Within MS1, Pb3STe3Zn (space group Amm2, No. 38) is found to have a heat of formation of -0.35 eV atom⁻¹.
Li2TlPO4 (space group I-42m) was studied in r2SCAN, where its frequency of the lowest Γ-point optical mode (negative values denote imaginary frequencies) equals 52.94 cm^-1.
Within PBEsol, N2RuTa (space group Pmm2, No. 25) is found to have a heat of formation of -0.42 eV atom⁻¹.
Within LDA+SOC, AgRh (space group Pm-3m, No. 221) is found to have a DOS within ~0.2 eV of EF of 1.660 states/eV per atom, an avg. Fermi velocity vF of 2.735 10⁵ m/s and a largest atomic spin magnetic moment of 0.628 Bohr magnetons.